* V2CdCl6 in C2/m, Cr substituting for V, 1 in 6: rVV10 (remark: not the ground state) total magnetic moment per cell 19 μ_B, highest spin moment of any atom 3.627 μ_B
* HfZr6In in P4/mmm, neutral Zr vacancy (next to 4 In and 8 Zr), 32-atom cell, from the pure elements: hybrid DFT (HSE06) (remark: doubtful: it includes the strain energy of another functional's geometry) defect formation energy 1.77 eV
* Sr$_{3}$NiAl$_{3}$Ge$_{2}$ in P31m, trigonal, Al$_{\mathrm{i}}^{0}$, cell size N$_{atoms}$ = 27: AM05 electronic DOS in a window of about ±0.4 eV centered on the Fermi energy 0.349 states/eV per atom
* PbSn$_{4}$Se$_{5}$ in C2/m, monoclinic, (100) surface, 6.1 Å thick: DFT (LDA) (remark: doubtful: the cells may differ in a second way, such as a distortion that only some of them made, so their differences needn't come from the stated change) E$_{vac}$ − E$_{VBM}$ 5.02 eV
* SrTeF$_{6}$ in C2/m, monoclinic, (100) surface, 13.4 Å thick: TASK electron affinity 1.26 eV
* Mg$_{4}$MnNi$_{7}$ in P2/m, monoclinic, pair in the far arrangement: hybrid DFT (HSE06) electronic DOS in a window of about ±0.4 eV centered on the Fermi energy 0.293 states/eV per atom, highest spin moment of any atom 3.921 μ_B
* MgV$_{2}$O$_{4}$ in I4$_{1}$/amd, tetragonal, Cu$_{\mathrm{V}}$, 1/8 substitution: DFT (r2SCAN) unit-cell edge length a 5.861 angstrom, c-axis length 8.602 angstrom, doped-site bond distance d$_{avg}$, averaged over the 6 nearest neighbours 2.137 angstrom, atomic volume change ΔΩ/Ω$_{0}$ 0.386 %
* La$_{4}$Zn$_{3}$Ga in R$\bar{3}$m, rhombohedral, (11$\bar{2}$0) surface, 7.8 Å thick: HISS theoretical band gap E$_{g}$ 0.00 eV
* NbPd$_{9}$Ag$_{2}$ in P4/mmm, tetragonal, Li$_{\mathrm{Ag}}$, 1/4 substitution: DFT (PBEsol) electronic DOS in a window of about ±0.4 eV centered on the Fermi energy 0.827 states/eV per atom
* FrRb$_{3}$Te$_{2}$ in P$\bar{4}$m2, tetragonal, V$_{\mathrm{Rb}}^{0}$ (site 3 of 3), pure-element reservoirs, 24-atom supercell: hybrid DFT (HSE06) (remark: doubtful: it includes the strain energy of another functional's geometry) defect formation energy 2.86 eV
* ordered CdS$_{0.25}$Se$_{0.75}$ in Pmn2$_{1}$, orthorhombic, As$_{\mathrm{Se}}$ (site 1 of 2), 1/12 substitution: DFT (r2SCAN) unit-cell edge length a 8.606 angstrom, unit cell dimension b 7.376 angstrom, c-axis length 7.036 angstrom, doped-site bond distance d$_{avg}$, averaged over the 4 nearest neighbours 2.598 angstrom, atomic volume change ΔΩ/Ω$_{0}$ -0.136 %
* NbRu$_{2}$NiAl$_{2}$ in Amm2, orthorhombic: vdW-DF3-opt1 theoretical band gap E$_{g}$ 0.00 eV
* PbAtI in Cm, monoclinic: DFT (LDA) E$_{form}$ -0.83 eV atom⁻¹
* Al2BPAs2 in P3m1, Zn substituting for Al (next to 3 As and 1 P), 1 in 8: DFT (PBEsol) theoretical maximum gap around the Fermi energy 0.213 eV, theoretical HOMO-LUMO gap 0.000 eV
* LiTi$_{3}$O$_{6}$ in R3, rhombohedral, V$_{\mathrm{Ti}}^{0}$ (site 2 of 3), cell size N$_{atoms}$ = 40: PBEsol+DMFT maximum PM-phase persistent d-shell moment 0.052 μ_B, maximum instantaneous local moment of a d shell 1.174 μ_B
* Pb$_{2}$CdSe$_{2}$Te in P$\bar{3}$m1, trigonal: MACE-MPA-0 (machine-learned potential) E$_{form}$ -0.47 eV atom⁻¹
* Hf$_{3}$Pt$_{2}$PdZnIn$_{2}$, (010)-cut slab, film thickness ca. 13 Å, Miller–Bravais indices {10-10} in the hexagonal parent, Cd substitution at the outermost In positions: DFT (PBEsol) electron work function 4.23 eV
* Sr2Cu4Ga3Sn in P-4m2, neutral Cu vacancy (site 1 of 3), 30-atom cell: DFT (PBEsol) electronic DOS in a window of about ±0.4 eV centered on the Fermi energy 0.454 states/eV per atom
* Ba8La in I4/mmm, (100) surface, 19.0 Å film: MACE-MPA-0 (machine-learned potential) γ$_{surf}$ 0.33 J/m^2
* Sc$_{4}$HfAl$_{2}$ in R$\bar{3}$m, rhombohedral: DFT (PBEsol) electronic DOS in a window of about ±0.2 eV centered on the Fermi energy 1.127 states/eV per atom
* Y2Rh2Zn in C2/c: r²SCAN+SOC theoretical band gap E$_{g}$ 0.00 eV
* K$_{3}$ReH$_{6}$ in Fm$\bar{3}$m, cubic, Rb-for-K substitution (6-fold site), 1-in-12 replacement: LAK total magnetic moment per cell 8 μ_B, highest spin moment of any atom 2.121 μ_B
* Cs$_{2}$Hg$_{3}$Se$_{4}$ in C2/m, monoclinic, Se$_{\mathrm{Hg}}^{0}$ (next to 2 Se), cell size N$_{atoms}$ = 36: hybrid DFT (HSE06) theoretical maximum gap around the Fermi energy 1.972 eV, theoretical HOMO-LUMO gap 1.972 eV; vs experiment: undoped Cs2Hg3Se4 (Ibam): band gap = 2.6 eV
* MgRuCoGe in F$\bar{4}$3m, cubic, V$_{\mathrm{Mg}}^{0}$, pure-element reservoirs, 32-atom supercell: DFT (r2SCAN) defect formation energy 1.68 eV
* Hf3Ir2RhAl3 in P-62m, (10-10) surface, 18.6 Å film: DFT (LDA) electronic DOS in a window of about ±0.2 eV centered on the Fermi energy 0.619 states/eV per atom
* ZrNbSe$_{3}$Te in Pm, monoclinic: hybrid DFT (HSE06) (remark: doubtful: it includes the strain energy of another functional's geometry) E$_{form}$ -1.07 eV atom⁻¹
* TaW2 in P63/mmc: hybrid DFT (HSE06) theoretical band gap E$_{g}$ 0.00 eV
* Bi$_{3}$Te$_{2}$Se$_{2}$ in C2/m, monoclinic, (110) surface, 12.5 Å thick: DFT (PBEsol) electron work function 4.22 eV
* La2H2Cl3I in P3m1, neutral F interstitial, 32-atom cell, from the pure elements: HSE06+D3(BJ) (remark: doubtful: it includes the strain energy of another functional's geometry) defect formation energy -0.93 eV
* ScBiSe$_{3}$ in P2$_{1}$/m, monoclinic, (010) surface, 7.9 Å thick: TASK electron affinity 3.70 eV
* orthorhombic gadolinium chromite, (100) surface, 11.0 Å thick: DFT (PBEsol) (remark: not the ground state) γ$_{surf}$ 1.50 J/m^2
* IrRh4In5 in P4/mmm: DFT (PBEsol) cell volume per atom 16.3 Å³ per atom